First-principles data

1. Ni₃Pr₇ [P6₃mc]: DFT (r2SCAN) (remark: 4f moments left out) magnetic moment 0.0 μ_B/atom
2. FeZn [P4/nmm]: DFT (r2SCAN) enthalpy of formation 0.0 eV atom⁻¹
3. Gd₃MgO [Pm-3m], (100) surface: the study of adsorption in HSE06 (starting from r²SCAN+rVV10's structures) (remark: on one of two sides that nearly tie) E_ad of H using HSE06 -0.75 eV
4. Al₂O₅Sn [Cmcm]: r²SCAN0 computed minimum vertical gap between the valence and conduction bands 6.64 eV, computed electronic band gap E_g with SOC included 6.52 eV, crystallographic density D_x 4.90 g/cc, formation energy with respect to competing phases 106 meV per atom
5. Lu₂O₂Pb [I4/mmm], (101) surface: DFT (r2SCAN) surface energy σ 0.9 J m-2
6. CdCu₂Se₄Si [Pmn2₁]: r²SCAN+rVV10 bulk modulus B_0 70 GPa
7. N₃Y₄ [C2/m]: DFT (r2SCAN) V/N 17 Å³ per atom
8. wurtzite MnO [P63mc]: r²SCAN+U enthalpy of formation -2.0 eV atom⁻¹; vs measured: MnO (cubic, Fm-3m): formation enthalpy = -385.1 kJ/mol (298 K)
9. Ba₈F₃₂Ni₇Pb [P1]: r²SCAN+U (remark: the magnetic order is undecided) magnetic moment 0.0 μ_B/atom
10. Bi₅Se₈ [F-43m]: r²SCAN+rVV10 V/N 33 Å³ per atom
11. Ge₄Zr₅ [P4₁2₁2], (110) surface: DFT (r2SCAN) DFT-r2SCAN adsorption energy of atomic fluorine -2.865 eV
12. MoW [Cmmm], (130) surface: DFT (PBEsol) surface energy σ 3.7 J m-2
13. Li₂SnTe₄Tl₂ [Fmm2]: hybrid DFT (HSE06) computed minimum vertical gap between the valence and conduction bands 1.19 eV, computed electronic band gap E_g with SOC included 0.96 eV
14. BMg₈Pt₄ [Fd-3m], (110) surface: DFT (r2SCAN) surface energy σ 1.2 J m-2
15. Ta5N6 [P63/mcm], dilute Cu solute: DFT (r2SCAN) enthalpy of solution of Cu -0.10 eV, solution energy of Cu at the solubility limit -0.10 eV, misfit volume of Cu -0.8 Å3, solution enthalpy difference (at saturation minus from the element) 0.00 eV
16. Sc2Se3 [Fddd]: r²SCANh enthalpy of formation -2.0 eV atom⁻¹
17. alpha-Hf2O(PO4)2 [C2/m]: hybrid DFT (HSE06) computed minimum vertical gap between the valence and conduction bands 6.97 eV, computed electronic band gap E_g with SOC included 6.76 eV
18. B27 CuY: r²SCAN, from the Fermi surface average plasma frequency ω_p 3.03 eV
19. ζ-Ta4C3 [R-3m]: DFT (r2SCAN) enthalpy of formation -0.7 eV atom⁻¹
20. Ge₂O₆Pb [P4₂/mnm]: DFT (r2SCAN) crystallographic density D_x 7.69 g/cc, formation energy with respect to competing phases 89 meV per atom, cohesive energy 4.52 eV atom⁻¹
21. Ag₂Mg₉Sr [I4₁/amd]: DFT (r2SCAN) V/N 23 Å³ per atom
22. BPbSc₃ [Pm-3m], (110) surface: r²SCAN+rVV10 surface energy σ 1.8 J m-2
23. chalcopyrite BCuS₂: DFT (r2SCAN) crystallographic density D_x 4.09 g/cc, formation energy with respect to competing phases -15 meV per atom, cohesive energy 4.43 eV atom⁻¹
24. Bi₁₄CrO₂₄ [P1]: r²SCAN+rVV10 enthalpy of formation -1.4 eV atom⁻¹
25. MAX-phase AlCHf₂, (10-10) surface: DFT (r2SCAN) surface energy σ 2.0 J m-2
26. S₂Sb₄Se [R-3m]: r²SCAN+D4 V/N 27 Å³ per atom
27. β-FeP₄: DFT (r2SCAN) crystallographic density D_x 4.12 g/cc, formation energy with respect to competing phases -69 meV per atom, cohesive energy 3.99 eV atom⁻¹; vs measured: FeP4 (monoclinic, P21/c): density = 4.133 g/cm³
28. LiN₄Ti₄ [I4/m]: r²SCAN+rVV10 shear modulus G 136 GPa, Young's modulus of elasticity 330 GPa
29. FeTi2O5 [Cmcm]: hybrid DFT (HSE06) computed band gap 1.8 eV
30. LiNiO₆Pt₂ [C2/m]: DFT (r2SCAN) (remark: the magnetic order is undecided) maximum local moment m_max 0.90 μ_B, magnetization 0.00 T, energetic preference for ferromagnetism over the lowest-lying alternative ordering 0.0 meV per magnetic atom
31. Cd₂₄Mg₇Te₃₂Zn [Fmm2]: HSEsol enthalpy of formation -0.6 eV atom⁻¹
32. Cu₃GaS₄ [Pmn2₁]: DFT (r2SCAN) shear modulus G 27 GPa, Young's modulus of elasticity 74 GPa